Simulation summary

1. nitrogen substituting for oxygen near the interface of amorphous Al<sub>2</sub>O<sub>3</sub> on amorphous InGaZn<sub>4</sub>O<sub>7</sub>, interface 1, depth 0.3 Å into a-Al<sub>2</sub>O<sub>3</sub>, CN(Al) = 1, CN(Ga) = 1, CN(Zn) = 2: TASK (remark: one site in one model; shallow levels aren't counted; includes a wider rearrangement of the stack; a charge that is stable in HSE06 wasn't tried in r2SCAN) preferred charge state for a Fermi level at the valence band top of amorphous InGaZn<sub>4</sub>O<sub>7</sub> 4 e, stable charge state with the Fermi level at the conduction band minimum of a-InGaZn<sub>4</sub>O<sub>7</sub> -1 e